DFT-PBE gives KLaO<sub>6</sub>Ti<sub>2</sub> (Amm2) (remark: doubtful: it includes the strain energy of another functional's geometry) a heat of formation of -3.0 eV atom⁻¹. DFT-PBE gives WC-type tungsten mononitride (+1.2% [1-100] uniaxial strain) a wavenumber of the lowest-lying optical phonon at the Brillouin zone centre (negative if imaginary) of 444.2 cm-1.